Q: What does r²SCAN+rVV10 give for antipolar orthorhombic (Pbca) Hf₀.₅Zr₀.₅O₂ doped with 6.25 cat.% Er, charge-compensated by oxygen vacancies on 1.56% of the O sites (in-plane lattice fixed to the polar phase's (001) plane at 0% biaxial strain, most stable orientation of this phase, one Hf₁₅Zr₁₅Er₂O₆₃ special quasirandom structure)?
A: The effective coordination number of Er is 6.4, the mean bond length at Er sites is 2.250 Å, the effective coordination number of Hf is 6.8, the mean bond length at Hf sites is 2.136 Å, the effective coordination number of Zr is 6.7 and the mean bond length at Zr sites is 2.149 Å.